First-principles data

C8H16Cl5NbO2 (P-1) by r²SCAN+rVV10 → field gradient Vzz (Nb) -13.3 ×10²¹ V/m², field gradient's asymmetry (Nb) 0.09, quadrupole coupling size (Nb) 103 MHz, highest NQR line (Nb) 17.1 MHz
K4InBr4Cl (I4/m) by r²SCAN+rVV10 → field gradient Vzz (Cl) 2.40 ×10²¹ V/m², field gradient's asymmetry (Cl) 0.00, quadrupole coupling size (Cl) 4.74 MHz, highest NQR line (Cl) 2.37 MHz
YMg3Pt2 (C2/m) by r²SCAN → field gradient Vzz (Y) 9.86 ×10²¹ V/m², field gradient's asymmetry (Y) 0.18
Rb2ThCl8 (C2/m) by r²SCAN+rVV10 → field gradient Vzz (Rb) -3.28 ×10²¹ V/m², field gradient's asymmetry (Rb) 0.88, quadrupole coupling size (Rb) 10.6 MHz, highest NQR line (Rb) 5.94 MHz, field gradient Vzz (Th) 15.9 ×10²¹ V/m², field gradient's asymmetry (Th) 0.66
Ag6AuIn2 (C2/m) by r²SCAN → field gradient Vzz (In) 0.79 ×10²¹ V/m², field gradient's asymmetry (In) 0.22, quadrupole coupling size (In) 14.8 MHz, highest NQR line (In) 2.46 MHz
La4Mn6O19 (I23) by r²SCAN+U → field gradient Vzz (La) 3.84 ×10²¹ V/m², field gradient's asymmetry (La) 0.00, quadrupole coupling size (La) 19.1 MHz, highest NQR line (La) 4.10 MHz, field gradient Vzz (Mn) 1.62 ×10²¹ V/m², field gradient's asymmetry (Mn) 0.51
AgMgF4 (P2_1/c) by r²SCAN → field gradient Vzz (Ag) 15.9 ×10²¹ V/m², field gradient's asymmetry (Ag) 0.89, field gradient Vzz (Mg) -0.60 ×10²¹ V/m², field gradient's asymmetry (Mg) 0.37, quadrupole coupling size (Mg) 2.89 MHz, highest NQR line (Mg) 0.845 MHz
LaNi2Sn (Pmma) by r²SCAN → field gradient Vzz (La) -4.87 ×10²¹ V/m², field gradient's asymmetry (La) 0.17, quadrupole coupling size (La) 24.2 MHz, highest NQR line (La) 5.18 MHz, field gradient Vzz (Sn) 2.77 ×10²¹ V/m², field gradient's asymmetry (Sn) 0.22